Simulation summary

RPBE//rev-vdW-DF2 predicts that the reaction RuCp2* → Ru(Cp)* + (Cp)* on Ru(0001) precovered with 7.5 NH per nm² (periodic surface cell of 1.59 square nanometres) (remark: the barrier may be too high, as the path starts above the reactants' lowest state; DFT didn't follow the whole path; it binds differently on the clean surface; the clean surface's value is doubtful) has a transition-state destabilisation relative to the clean surface, both energies referenced to the gas (positive = less stable) of 1.43 eV. RPBE//rev-vdW-DF2 predicts that the reaction Mo(PhEt)* → Mo* + PhEt* on Mo(110) precovered with 8.0 O per nm² (1.12 nm² cell, PhEt: ethylbenzene) (remark: the clean surface was searched harder than the layer; only an estimate, as no saddle converged; it binds differently on the clean surface) has a transition-state destabilisation relative to the clean surface, both energies referenced to the gas (positive = less stable) of 1.54 eV. optB88-vdW//rev-vdW-DF2 predicts that the reaction Rh(acac)3* → Rh(CH3C(O)CHC(CH2)O)(acac)2* + H* on Rh(111) precovered with 15.9 Si per nm² (1.57 nm² cell, acac: acetylacetonate) (remark: the same calculation in rev-vdW-DF2 missed its lab check on clean surfaces' barriers; it binds differently on the clean surface; the clean surface's cell may differ in width) has a transition-state destabilisation relative to the clean surface, both energies referenced to the gas (positive = less stable) of 2.78 eV.